DFT results

crystal & space group & case & theory & remark & result \\
\hline
gas-phase ion-pair formation e⁻ + InMe(iPr) → In(iPr)⁺ + CH3⁻ + e⁻ & - & - & CCSD(T)//ωB97X-D3(BJ) & not checked against measurements & thermodynamic threshold (T = 0 K) 7.75 eV \\
the gas-phase abstraction B(CH3)3 + H → B(CH2)(CH3)2 + H2 & - & - & ωB97M-V//ωB97X-D3(BJ) & - & κ_Eckart (highest TS, 100 °C) 3.9; κ_Eckart (highest TS, 200 °C) 2.3; κ_Eckart (highest TS, 300 °C) 1.8; κ_Eckart (highest TS, 400 °C) 1.5 \\
the reaction Ru(CH3NC(CH2)NCH3)(Me-amd)* → Ru(Me-amd)* + CH3NC(CH2)NCH3* on Ru(10-11) & - & Me-amd: N,N'-dimethylacetamidinate & r2SCAN+rVV10//rev-vdW-DF2 & the same calculation in rev-vdW-DF2 missed its lab check; no saddle was found on the path & barrier along the proposed path, relative to the adsorbed reactant 1.86 eV \\
Ru-Al compound Ru₂Al₃ & No. 139 & averaged over orientations, single crystal with fully diffuse surfaces & RPBE + a Boltzmann size-effect model & not checked against measurements; its bulk resistivity comes from a calculation that missed its lab check & thin-film resistivity at 295 K and 5 nm thickness 33.9 μΩ cm; thin-film resistivity at 295 K and 10 nm thickness 24.3 μΩ cm; thin-film resistivity at 295 K and 20 nm thickness 18.9 μΩ cm; thin-film resistivity at 295 K and 50 nm thickness 15.4 μΩ cm \\
N DB with two Si back bonds near the Si₃N₄/Al₀.₂₅Ga₀.₇₅N interfaces on the polar faces & - & 1.8 Å into the amorphous Si3N4 from interface 2, the N face, (000-1), of Al0.25Ga0.75N against Si3N4, total charge 0, reaction: among the atoms of N• + H2, a step that breaks N-H and N-H and forms N-Si, N-H and Si-H & HSE06 & one path at one site in one model; a more direct path may be much lower; the dangling bond's spin starts on another atom; more than one step, with one saddle converged; not checked against measurements & energy barrier from the initial state to the transition state 2.22 eV \\
unpassivated a-Al₂O₃ surface & - & reaction HfCl4 → HfCl3* + Cl* (dissociative adsorption), 1.11 nm² cell & r2SCAN+rVV10 & one patch of a glass that a learned potential made & change in the cell's outward dipole (with the products adsorbed, from the surface before the step) 0.05 e Å \\
the transition state of the gas-phase ligand exchange Ru(C2H5)Cp(CO)2 + SiH2Cl2 → RuCpCl(CO)2 + SiH2ClCH2CH3 & - & singlet path & ωB97X-D3(BJ) & - & d(Si–C) of the forming bond 1.90 Å; MBO of the forming Si–C bond 0.97 \\
tetragonal (P42/nmc) ZrO2 & - & clamped to the polar phase's (011) plane at +3% biaxial strain, in its own lowest orientation & HSE06 on r2SCAN+rVV10 geometries & not checked against measurements; the tetragonal cell is distorted, and is tetragonal only on average & theoretical electronic band gap 5.45 eV \\